Relaxed structures from a DFT study of these cases:
- an O vacancy with added 2 H near the interface of amorphous ZrO2 on amorphous Al2O3
- an O vacancy near the interface of amorphous ZrO2 on amorphous Al2O3

They can include metastable forms and reference structures, such as a clean host or a free molecule. Learned potentials proposed many of the starting structures, and made any amorphous part.

A periodic cell (Al52H2O157Zr40, charge +1, net moment 1 μB), relaxed in r2SCAN:
251
Lattice="11 0 0 0 11 0 0 0 23.5601" pbc="T T T"
O 0.693 4.505 0.133
Al 3.273 7.132 0.087
Zr 0.013 6.554 0.165
Zr 4.607 2.234 0.412
Zr 1.098 9.459 0.363
O 9.592 3.093 0.514
O 3.723 5.402 0.543
O 7.051 7.227 0.536
O 2.3 0.139 0.57
Zr 8.116 1.776 0.82
O 10.064 8.281 1.033
Zr 8.005 8.907 1.048
Zr 4.462 9.973 1.058
O 1.644 7.553 1.282
O 4.359 7.766 1.425
O 8.591 10.919 1.407
O 7.434 4.959 1.588
O 0.832 1.93 1.651
O 6.295 9.811 1.769
Zr 5.356 5.774 1.856
O 4.326 1.041 1.983
O 4.99 3.639 1.993
Zr 10.995 3.791 2.142
O 10.2 5.853 2.106
O 0.724 9.826 2.37
O 6.956 1.583 2.587
O 3.309 9.842 2.746
Zr 2.06 0.578 2.752
O 1.63 4.316 3.02
Zr 10.624 8.077 3.033
O 8.48 8.924 3.107
Zr 2.973 7.902 3.279
Zr 8.302 5.335 3.381
O 3.937 6.115 3.357
O 6.639 6.684 3.367
Zr 7.429 10.757 3.469
Zr 5.183 2.33 3.561
O 9.501 3.595 3.571
O 1.223 7.101 3.907
O 3.293 1.552 4.106
O 9.088 0.744 4.172
O 6.954 3.9 4.191
O 9.384 6.961 4.381
O 6.014 9.538 4.444
O 0.969 0.739 4.461
Zr 2.693 4.925 4.564
O 4.417 3.838 4.68
Zr 7.441 7.926 4.859
Zr 8.36 2.496 5.007
O 10.87 8.974 4.957
O 6.499 1.414 5.144
O 3.42 8.293 5.256
Zr 10.401 10.839 5.506
O 1.79 3.358 5.606
O 8.421 9.714 5.609
O 7.527 5.965 5.675
Zr 5.855 4.701 5.932
Zr 2.345 1.393 5.961
Zr 10.906 7.134 6.013
O 1.586 5.88 6.066
Zr 4.786 9.463 6.143
O 4.164 0.427 6.297
O 10.038 1.977 6.283
O 10.166 5.165 6.261
O 4.174 5.854 6.317
O 7.684 3.456 6.698
O 6.503 8.305 6.657
O 1.309 10.85 6.766
Zr 0.706 4.106 7.146
O 4.854 3.268 7.186
Zr 5.769 1.437 7.436
O 1.103 8.08 7.398
Zr 8.478 5.257 7.52
Zr 2.938 6.922 7.466
O 9.363 7.327 7.638
Zr 7.819 9.697 7.563
O 9.927 10.45 7.565
O 7.795 0.816 7.673
O 1.554 2.323 7.905
O 6.412 5.337 7.928
O 5.834 10.358 7.913
O 3.742 8.756 7.969
Zr 9.57 1.615 8.261
O 9.995 3.748 8.419
O 1.506 5.515 8.436
Zr 0.743 9.848 8.417
O 4.01 1.015 8.908
Zr 5.08 4.291 8.99
O 6.186 2.488 9.204
O 3.979 6.156 9.273
O 0.008 0.729 9.533
O 8.394 9.288 9.497
Zr 4.332 10.038 9.538
O 8.567 5.593 9.556
O 3.228 3.632 9.712
Zr 2.247 1.775 9.764
O 2.185 10.412 9.812
Zr 9.45 7.452 9.887
O 0.105 8.667 10.024
O 8.951 2.181 10.143
O 5.749 8.476 10.209
Zr 2.099 5.321 10.312
O 0.825 3.705 10.608
Zr 9.61 4.081 10.593
O 5.869 10.987 10.65
O 2.252 7.295 10.762
Zr 5.602 1.919 11.06
O 5.554 4.108 11.054
O 10.602 6.07 11.082
Zr 4.382 7.261 11.14
Zr 7.271 9.614 11.184
O 3.681 9.205 11.449
Zr 10.185 0.905 11.477
O 3.697 1.631 11.454
O 8.38 7.798 11.579
Zr 1.569 9.073 11.559
O 1.291 1.469 11.775
O 8.23 0.339 11.954
O 8.26 4.476 12.136
O 10.202 2.806 12.295
Al 6.555 4.787 12.263
O 10.934 10.147 12.298
Al 0.911 3.24 12.354
O 6.054 6.507 12.351
H 3.253 6.084 12.59
Al 10.712 6.323 12.84
Al 2.735 1.264 12.919
O 6.465 2.134 12.909
Al 7.517 7.35 13.132
O 0.936 7.601 13.148
O 0.783 4.907 13.181
O 6.954 9.101 13.17
O 2.111 10.494 13.42
Al 8.114 1.352 13.514
O 2.252 2.965 13.533
O 9.073 6.323 13.693
O 4.24 0.679 13.827
H 4.941 5.886 13.77
Al 2.403 6.856 13.84
O 9.827 0.779 13.861
O 6.637 4.574 14.046
Al 8.432 4.562 14.144
Al 0.314 10.699 14.064
O 3.485 8.222 14.255
Al 5.634 1.549 14.381
O 8.642 2.833 14.47
Al 3.578 10.072 14.455
O 7.026 0.479 14.709
O 4.576 5.843 14.676
Al 1.574 4.133 14.835
Al 6.873 9.71 14.835
O 6.764 7.347 14.931
O 0.878 1.234 15.062
Al 10.236 2.151 15.081
Al 4.912 7.634 15.242
O 2.06 5.865 15.283
O 10.847 3.889 15.431
Al 5.559 4.528 15.415
O 5.191 9.513 15.431
O 10.825 9.675 15.418
O 5.265 2.768 15.631
O 8.236 9.196 15.834
O 8.419 5.213 15.969
O 3.098 10.85 15.98
Al 8.206 7.327 16.094
Al 2.184 1.37 16.235
O 2.399 3.222 16.176
O 9.986 7.091 16.373
O 9.67 1.249 16.508
Al 10.251 5.207 16.601
Al 9.333 10.442 16.553
Al 0.055 8.471 16.699
O 4.309 7.293 16.857
Al 2.295 6.271 17.043
O 5.88 4.894 17.119
Al 4.32 10.33 17.236
Al 5.534 2.365 17.418
O 1.63 7.935 17.35
Al 7.682 4.677 17.548
O 0.728 5.512 17.529
O 5.348 0.691 17.608
O 7.265 2.858 17.57
O 7.357 7.138 17.674
O 8.031 0.004 17.803
Al 8.547 1.678 17.767
O 10.338 9.696 17.829
O 2.485 1.557 17.941
Al 2.528 3.394 17.981
Al 5.611 7.592 18.014
O 9.571 4.386 18.098
O 3.198 5.168 18.114
O 5.511 9.31 18.168
O 2.944 10.085 18.405
O 4.408 3.15 18.611
Al 4.907 4.959 18.686
Al 6.833 10.28 18.849
Al 2.115 8.667 18.9
O 1.133 3.548 19.125
Al 0.138 5.061 19.216
O 9.143 2.066 19.349
O 7.615 5.122 19.286
O 5.305 6.575 19.381
Al 10.666 10.379 19.434
Al 2.647 0.516 19.467
Al 8 6.973 19.466
O 9.732 6.866 19.648
O 0.821 0.646 19.729
O 7.615 8.862 19.659
Al 8.8 3.84 19.805
O 0.668 8.997 19.86
O 1.12 6.25 20.159
O 3.046 7.919 20.162
O 6.671 0.428 20.273
Al 0.942 2.318 20.387
O 2.7 2.01 20.483
O 5.32 4.429 20.477
Al 3.94 3.209 20.608
Al 10.997 7.554 20.608
O 9.418 10.778 20.581
Al 8.237 1.27 20.722
O 10.247 4.254 20.74
O 3.712 10.639 20.764
Al 2.682 6.312 21.012
O 7.81 3.036 21.064
Al 5.706 6.089 21.199
O 7.252 6.976 21.181
O 2.95 4.528 21.347
Al 5.247 0.279 21.448
Al 7.219 8.721 21.372
Al 3.938 8.88 21.392
O 5.033 2.217 21.609
O 5.633 9.369 21.689
Al 6.353 3.458 21.859
O 4.302 6.952 21.947
O 0.397 2.405 22.094
O 0.046 8.07 22.308
Al 9.489 10.62 22.334
O 8.424 1.002 22.494
Al 10.311 3.852 22.552
O 6.359 5.07 22.606
O 8.362 9.283 22.589
O 1.926 6.353 22.662
O 9.385 5.503 22.937
O 3.085 8.92 23.045
Al 2.458 4.543 23.118
O 0.035 10.957 23.064
O 5.077 0.334 23.228
O 2.725 2.767 23.428
Al 1.235 1.521 23.478
O 6.556 2.693 23.511
Al 7.726 5.702 23.526

A periodic cell (Al52H2O157Zr40, charge +1, net moment 1 μB), relaxed in r2SCAN:
251
Lattice="11 0 0 0 11 0 0 0 23.5601" pbc="T T T"
O 0.689 4.5 0.126
Al 3.269 7.126 0.083
Zr 0.012 6.549 0.156
Zr 4.603 2.237 0.405
Zr 1.1 9.454 0.359
O 9.593 3.088 0.511
O 3.716 5.398 0.543
O 7.055 7.234 0.513
O 2.303 0.135 0.565
Zr 8.114 1.779 0.817
O 10.073 8.271 1.041
Zr 4.465 9.97 1.042
Zr 8.019 8.894 1.061
O 1.644 7.549 1.273
O 4.364 7.761 1.415
O 8.582 10.919 1.419
O 7.44 4.966 1.579
O 0.833 1.92 1.652
Zr 5.36 5.768 1.843
O 6.295 9.799 1.766
O 4.329 1.048 1.976
O 4.995 3.641 1.982
Zr 10.998 3.783 2.135
O 10.213 5.847 2.107
O 0.74 9.816 2.37
O 6.965 1.592 2.597
O 3.323 9.842 2.729
Zr 2.064 0.567 2.752
O 1.64 4.3 3.007
Zr 10.66 8.047 3.034
O 8.49 8.928 3.116
Zr 3 7.902 3.269
Zr 8.305 5.337 3.378
O 3.958 6.113 3.354
O 6.654 6.691 3.355
Zr 7.426 10.756 3.439
Zr 5.179 2.336 3.557
O 9.504 3.583 3.565
O 1.267 7.065 3.886
O 3.319 1.506 4.126
O 9.065 0.712 4.219
O 6.96 3.9 4.184
O 9.406 6.957 4.379
O 0.965 0.728 4.452
O 6.044 9.567 4.469
Zr 2.681 4.941 4.551
O 4.409 3.847 4.659
Zr 7.458 7.928 4.865
Zr 8.374 2.492 5.007
O 10.921 8.951 4.951
O 6.472 1.442 5.166
O 3.445 8.322 5.235
Zr 10.417 10.803 5.52
O 1.8 3.353 5.591
O 7.546 5.962 5.657
O 8.487 9.629 5.657
Zr 5.854 4.715 5.906
Zr 2.336 1.382 5.959
Zr 10.895 7.129 6.04
O 1.577 5.877 6.072
Zr 4.795 9.462 6.164
O 10.074 1.989 6.278
O 10.168 5.154 6.258
O 4.169 5.864 6.301
O 4.146 0.429 6.389
O 7.695 3.447 6.693
O 6.503 8.305 6.667
O 1.301 10.83 6.758
Zr 0.709 4.08 7.133
O 4.877 3.284 7.164
Zr 5.817 1.457 7.38
O 1.111 8.068 7.417
Zr 8.491 5.239 7.518
Zr 2.931 6.903 7.476
O 7.829 0.8 7.607
Zr 7.839 9.677 7.587
O 9.946 10.441 7.589
O 9.378 7.311 7.658
O 1.6 2.302 7.902
O 6.431 5.37 7.891
O 5.864 10.374 7.949
O 3.762 8.739 7.969
Zr 9.586 1.605 8.248
O 10.017 3.727 8.42
O 1.51 5.47 8.433
Zr 0.766 9.839 8.439
Zr 5.118 4.321 8.962
O 4.16 1.077 9.085
O 6.269 2.517 9.13
O 3.995 6.137 9.236
O 0.032 0.732 9.532
O 8.409 9.281 9.53
Zr 4.349 10.024 9.539
O 8.587 5.563 9.551
O 3.277 3.61 9.688
O 2.231 10.476 9.742
Zr 2.195 1.758 9.805
Zr 9.455 7.419 9.911
O 8.957 2.153 10.121
O 0.108 8.666 10.053
O 5.754 8.463 10.221
Zr 2.131 5.265 10.303
O 0.868 3.634 10.619
Zr 9.605 4.047 10.603
O 2.246 7.269 10.656
Zr 5.424 1.876 10.837
O 5.816 10.94 10.808
O 5.57 4.097 11.008
O 10.614 6.04 11.102
Zr 4.342 7.243 11.09
Zr 7.271 9.585 11.218
O 3.631 9.176 11.409
Zr 10.175 0.847 11.466
O 3.576 1.688 11.482
O 8.313 7.715 11.561
Zr 1.549 8.966 11.635
O 1.23 1.4 11.814
O 8.205 0.352 11.954
O 8.269 4.425 12.151
O 10.177 2.751 12.27
O 10.904 10.079 12.328
Al 0.887 3.179 12.374
Al 6.579 4.176 12.393
H 3.25 5.996 12.431
O 5.956 6.515 12.454
O 6.377 2.325 12.806
Al 2.688 1.227 12.949
Al 10.785 6.275 12.867
O 1.089 7.491 13.142
O 0.752 4.815 13.197
H 5.418 6.221 13.25
Al 7.538 7.286 13.156
O 7.016 9.069 13.197
O 2.089 10.474 13.436
Al 8.13 1.378 13.478
O 2.211 2.907 13.568
O 9.126 6.304 13.691
O 4.229 0.676 13.799
O 9.811 0.768 13.864
Al 2.658 6.724 13.881
O 6.658 4.633 14.1
Al 0.295 10.686 14.078
Al 8.458 4.602 14.202
O 3.529 8.252 14.214
Al 5.579 1.637 14.309
O 8.627 2.844 14.444
Al 3.581 10.068 14.454
O 6.966 0.55 14.593
O 4.466 5.937 14.59
Al 6.862 9.78 14.814
Al 1.533 4.098 14.851
O 6.787 7.298 14.943
O 0.841 1.212 15.096
Al 10.21 2.141 15.093
Al 4.927 7.616 15.227
Al 5.423 4.669 15.348
O 2.006 5.829 15.292
O 5.207 9.531 15.431
O 10.796 9.664 15.424
O 5.195 2.87 15.536
O 10.808 3.874 15.458
O 8.199 9.238 15.831
O 8.431 5.219 15.991
O 3.067 10.828 15.969
Al 8.187 7.373 16.123
Al 2.166 1.35 16.25
O 2.365 3.203 16.192
O 9.959 7.11 16.397
O 9.611 1.246 16.502
Al 10.224 5.209 16.627
Al 9.322 10.443 16.563
Al 0.048 8.473 16.705
O 4.326 7.367 16.866
Al 2.244 6.257 17.038
O 5.843 4.913 17.084
Al 4.338 10.342 17.202
Al 5.483 2.437 17.315
O 1.62 7.931 17.347
O 5.29 0.767 17.435
O 7.228 2.865 17.519
Al 7.639 4.665 17.521
O 0.695 5.515 17.549
O 7.345 7.181 17.695
Al 8.485 1.671 17.759
O 10.332 9.705 17.835
O 8.012 10.989 17.821
O 2.459 1.549 17.954
Al 2.515 3.389 17.986
Al 5.604 7.644 18.032
O 9.559 4.372 18.114
O 3.176 5.188 18.106
O 5.533 9.371 18.207
O 2.964 10.082 18.399
O 4.386 3.171 18.587
Al 4.89 4.987 18.662
Al 2.125 8.668 18.887
Al 6.896 10.233 18.915
O 1.132 3.55 19.14
Al 0.118 5.055 19.232
O 9.096 2.065 19.333
O 7.589 5.117 19.26
O 5.3 6.594 19.382
Al 10.67 10.38 19.439
Al 2.653 0.508 19.464
Al 7.994 6.951 19.473
O 0.827 0.637 19.749
O 9.727 6.841 19.658
O 7.649 8.832 19.714
Al 8.785 3.84 19.789
O 0.669 8.99 19.848
O 1.112 6.241 20.167
O 3.039 7.915 20.161
O 6.672 0.424 20.279
Al 0.958 2.312 20.393
O 2.714 2.003 20.482
O 5.32 4.432 20.46
Al 3.947 3.211 20.588
Al 10.995 7.551 20.602
O 9.416 10.785 20.578
Al 8.231 1.279 20.727
O 10.229 4.244 20.741
O 3.715 10.63 20.767
Al 2.676 6.308 21.006
O 7.812 3.047 21.076
Al 5.689 6.079 21.196
O 7.252 6.939 21.199
O 2.955 4.524 21.343
Al 5.247 0.276 21.446
Al 7.22 8.679 21.419
Al 3.938 8.872 21.389
O 5.034 2.218 21.601
O 5.636 9.355 21.697
Al 6.347 3.457 21.858
O 4.295 6.95 21.946
O 0.399 2.401 22.094
O 0.043 8.07 22.303
Al 9.49 10.618 22.33
O 8.421 0.998 22.496
Al 10.305 3.846 22.546
O 6.329 5.063 22.619
O 8.373 9.278 22.604
O 1.923 6.348 22.659
O 9.381 5.499 22.936
O 3.084 8.917 23.042
Al 2.456 4.539 23.111
O 0.031 10.954 23.068
O 5.084 0.336 23.224
O 2.72 2.764 23.427
Al 1.234 1.516 23.478
O 6.556 2.689 23.51
Al 7.718 5.702 23.508

A periodic cell (Al52H2O157Zr40, charge +2), relaxed in r2SCAN:
251
Lattice="11 0 0 0 11 0 0 0 23.5601" pbc="T T T"
O 0.68 4.501 0.134
Al 3.271 7.127 0.056
Zr 10.994 6.544 0.162
Zr 1.081 9.452 0.337
Zr 4.601 2.255 0.412
O 9.579 3.094 0.517
O 3.716 5.4 0.534
O 2.29 0.129 0.567
O 7.024 7.209 0.555
Zr 8.1 1.775 0.802
O 10.044 8.284 1.021
Zr 7.976 8.902 1.023
Zr 4.442 9.989 1.046
O 1.649 7.548 1.284
O 4.332 7.767 1.415
O 8.562 10.916 1.418
O 0.822 1.923 1.645
O 7.417 4.954 1.587
Zr 5.348 5.782 1.849
O 6.271 9.807 1.755
O 4.295 1.057 1.981
O 4.979 3.654 2.009
Zr 10.969 3.777 2.133
O 10.184 5.848 2.1
O 0.731 9.818 2.358
O 6.932 1.587 2.572
Zr 2.054 0.576 2.745
O 3.319 9.839 2.774
O 1.623 4.295 3.003
Zr 10.598 8.095 3.014
O 8.452 8.916 3.095
Zr 2.932 7.895 3.204
Zr 8.283 5.331 3.376
O 3.921 6.138 3.371
O 6.613 6.681 3.375
Zr 7.431 10.769 3.44
Zr 5.178 2.334 3.566
O 9.482 3.599 3.573
O 1.21 7.125 3.88
O 3.301 1.529 4.125
O 9.08 0.761 4.152
O 6.934 3.903 4.206
O 0.952 0.775 4.441
O 9.362 6.963 4.374
O 5.988 9.557 4.431
Zr 2.668 4.913 4.534
O 4.391 3.831 4.699
Zr 7.415 7.932 4.846
O 10.834 8.993 4.921
Zr 8.347 2.498 5.013
O 6.501 1.415 5.154
O 3.395 8.288 5.356
Zr 10.398 10.861 5.487
O 1.758 3.389 5.634
O 8.408 9.738 5.603
O 7.518 5.973 5.679
Zr 5.832 4.705 5.949
Zr 2.333 1.425 5.952
O 1.535 5.913 6.014
Zr 10.828 7.155 5.992
Zr 4.826 9.562 6.137
O 10.008 1.967 6.285
O 10.166 5.159 6.283
O 4.144 5.837 6.344
O 4.147 0.496 6.399
O 6.494 8.341 6.647
O 7.666 3.464 6.722
O 1.308 10.866 6.728
Zr 2.904 7.16 7.137
O 4.897 3.323 7.247
Zr 0.739 4.171 7.189
O 1.052 8.167 7.314
Zr 5.814 1.52 7.515
Zr 8.463 5.261 7.512
O 9.366 7.343 7.611
Zr 7.848 9.715 7.555
O 9.944 10.472 7.555
O 7.817 0.83 7.753
O 1.559 2.34 7.929
O 6.404 5.422 7.93
O 5.861 10.382 7.907
O 3.781 8.783 7.979
Zr 9.605 1.625 8.273
O 10.029 3.767 8.435
O 1.559 5.673 8.449
Zr 0.781 9.928 8.417
O 4.235 1.142 9.061
Zr 5.164 4.372 9.083
O 6.319 2.616 9.249
O 8.584 5.633 9.545
O 8.464 9.258 9.483
Zr 4.377 10.083 9.529
O 10.995 0.698 9.561
O 3.274 3.708 9.626
O 2.279 10.623 9.627
Zr 2.281 1.815 9.792
O 4.098 6.165 9.79
Zr 9.527 7.446 9.855
O 0.331 8.562 10.022
O 9.018 2.194 10.18
Zr 2.155 5.344 10.258
O 5.771 8.499 10.335
O 0.961 3.695 10.58
Zr 9.599 4.106 10.607
O 5.915 10.96 10.718
Zr 5.584 1.913 11.027
O 10.642 6.035 11.046
O 5.519 4.066 11.146
Zr 7.383 9.632 11.196
O 3.542 9.21 11.284
Zr 4.516 7.365 11.396
Zr 10.216 0.981 11.511
O 3.673 1.713 11.495
O 2.358 6.999 11.511
O 8.55 7.803 11.588
Zr 1.498 8.987 11.706
O 1.299 1.476 11.806
O 8.278 0.344 11.954
O 8.239 4.438 12.099
O 10.285 2.931 12.318
Al 0.994 3.31 12.345
Al 6.539 4.763 12.321
O 6.199 6.51 12.324
O 10.927 10.158 12.275
H 3.551 5.558 12.78
Al 10.658 6.341 12.806
Al 2.724 1.27 12.949
O 6.451 2.05 12.907
O 0.948 5.058 13.091
Al 7.62 7.313 13.115
O 7.064 9.058 13.132
O 0.762 7.669 13.239
O 2.106 10.398 13.427
Al 8.094 1.301 13.534
Al 2.256 6.593 13.499
O 2.255 2.982 13.563
O 9.086 6.237 13.68
O 4.204 0.639 13.823
O 9.862 0.795 13.823
O 3.578 7.95 13.841
H 4.213 5.473 13.905
O 6.673 4.491 14.066
Al 0.306 10.669 14.068
Al 8.451 4.504 14.167
Al 5.626 1.466 14.374
Al 3.608 9.982 14.407
O 8.646 2.776 14.472
O 7.012 0.387 14.704
O 4.579 5.638 14.826
Al 6.859 9.602 14.803
Al 1.629 4.121 14.884
O 6.8 7.295 14.888
O 0.92 1.186 15.039
Al 10.267 2.133 15.058
Al 4.883 7.455 15.08
O 2.076 5.862 15.192
O 5.144 9.342 15.188
O 10.867 3.891 15.348
Al 5.625 4.401 15.447
O 10.78 9.666 15.412
O 5.304 2.646 15.676
O 8.207 9.163 15.855
O 8.443 5.159 15.971
O 3.137 10.771 15.97
Al 8.192 7.307 16.097
Al 2.208 1.312 16.233
O 2.416 3.16 16.18
O 9.972 7.072 16.358
O 9.705 1.232 16.494
Al 10.275 5.208 16.571
Al 9.311 10.419 16.558
O 4.243 7.267 16.747
Al 0.045 8.45 16.681
Al 2.382 6.285 16.945
O 5.912 4.838 17.137
O 1.622 7.921 17.329
Al 4.22 10.345 17.343
Al 5.574 2.308 17.472
O 0.781 5.491 17.457
O 7.298 2.833 17.594
Al 7.705 4.667 17.563
O 7.318 7.1 17.645
O 5.373 0.625 17.737
O 8.029 0.017 17.79
Al 8.599 1.673 17.768
O 10.333 9.675 17.822
O 2.539 1.504 17.937
Al 5.555 7.547 17.921
Al 2.568 3.363 17.968
O 9.617 4.398 18.099
O 3.22 5.138 18.062
O 5.459 9.265 18.056
O 2.862 10.067 18.452
O 4.419 3.114 18.622
Al 4.911 4.93 18.675
Al 6.734 10.331 18.767
Al 2.056 8.62 18.905
O 1.16 3.519 19.084
Al 0.191 5.029 19.146
O 7.636 5.12 19.293
O 5.282 6.567 19.33
O 9.174 2.068 19.358
Al 7.946 7.003 19.441
Al 10.644 10.369 19.426
Al 2.601 0.509 19.509
O 9.669 6.938 19.648
O 7.515 8.896 19.598
O 0.782 0.658 19.722
Al 8.825 3.849 19.815
O 0.641 8.996 19.882
O 1.093 6.259 20.118
O 3.028 7.912 20.158
O 6.65 0.436 20.267
Al 0.9 2.334 20.383
O 2.665 2.011 20.501
O 5.304 4.432 20.468
Al 3.918 3.204 20.612
Al 10.953 7.548 20.605
O 9.391 10.762 20.57
Al 8.225 1.263 20.707
O 10.296 4.233 20.727
O 3.7 10.646 20.766
Al 2.653 6.31 20.995
O 7.817 3.038 21.061
Al 5.688 6.099 21.176
O 7.211 7.013 21.155
O 2.925 4.529 21.335
Al 7.186 8.762 21.321
Al 3.919 8.883 21.382
Al 5.236 0.289 21.451
O 5.02 2.227 21.612
O 5.605 9.385 21.709
Al 6.348 3.466 21.84
O 4.285 6.952 21.936
O 0.381 2.393 22.104
O 0.034 8.058 22.311
Al 9.473 10.609 22.318
O 8.411 0.996 22.487
Al 10.308 3.843 22.548
O 6.356 5.08 22.582
O 8.332 9.281 22.57
O 1.907 6.348 22.652
O 9.373 5.496 22.924
O 3.065 8.92 23.034
Al 2.444 4.542 23.11
O 0.017 10.946 23.057
O 5.069 0.356 23.236
O 2.717 2.768 23.425
Al 1.232 1.518 23.473
O 6.549 2.713 23.504
Al 7.712 5.695 23.52
